First-principles data

Crystal, Theory, Calculated least direct gap [eV]
M'-type TaGdO₄, HSE06, 6.08